* Al2InGa3N3P3 (P31m, no. 157), neutral V_P (next to 1 Al and 3 Ga), 36-atom cell: DFT (LDA) calculated occupied-unoccupied gap 0.000 eV
* Ga6AsSb5 (Cm, no. 8): DFT-PBE calculated occupied-unoccupied gap 0.067 eV
* Pb2SSe (R-3m, no. 166), P_S, under +1.5% of biaxial strain in the (0001) plane ({111} on the underlying cubic axes), 25% P: DFT-PBE calculated occupied-unoccupied gap 0.000 eV
* Hg2SeTe (R3m), neutral Hg vacancy (next to 3 Se and 1 Te), 28-atom cell: DFT-PBE calculated occupied-unoccupied gap 0.000 eV